Simulation summary

## Hg₃S₂Te (#139)
MACE-MPA-0 (machine-learned potential) results
remark: without LO-TO splitting
highest phonon wavenumber at q = 0 (without LO–TO splitting): 204 cm^-1

## InTe, ultrathin sheet
PET-OMat-S (machine-learned potential) results
lowest optical-branch frequency at the BZ center (negative for an imaginary mode): 30.46 cm^-1

## ferroelectric LiTaO3 (R3c)
PBE results
remark: doubtful
m_e*: 1.01 m_e

## ReSe₄V (#187), at the lattice parameters of MoReSe₄
LDA results
net spin moment: 0.0 μ_B/atom

## As₂Se₃ (#12), under biaxial strain of +2% in the (100) plane, other dimensions fixed
PBE+D3(BJ) results
E(ε) − E(0): 6.127 meV per atom
average in-plane normal stress (+ tensile, − compressive): 2.029 GPa

## F₂H₂InLi (#160), at 6 GPa
optB88-vdW results
m_h* (harmonic average over directions): 0.789 m_e

## Se₅Te (#5), C2-ordered, unlike-pair fraction 33%
HSEsol results
calculated E_g: 0.7 eV

## Hg₂Ta (#65)
LDA results
D(E) averaged from about 0.2 eV below to about 0.2 eV above E_F: 0.440 states/eV per atom